First-principles data

Calculations on a surface O atom (bonded to N of the adsorbate; 2.7 Å above the adsorbate-free surface's top heavy atom) beside reacted NF3 (split into NO (with O from the slab, with no bond to the surface) and 3 × F (on Zr)) on bare m-ZrO₂(1̄11) surface (adsorbed at an areal density of 0.75/nm²) with r²SCAN+rVV10 (remark: other products may be lower) yield a bond length O-N (to the adsorbate) of 1.09 Å.
Calculations on an O atom (bonded to N, and to Ti of the surface) of intact adsorbed N2O on pristine C54 TiSi₂(001) (adsorbed at an areal density of 0.64/nm²) with r²SCAN+rVV10 (remark: the thin slab distorts; the surface is metastable, as it has a lower form; at best metastable, as a reacted form is lower) yield a bond length O-N of 1.38 Å, a bond length O-Ti (to the surface) of 1.92 Å and a height above the adsorbate-free surface's top heavy atom of 1.8 Å.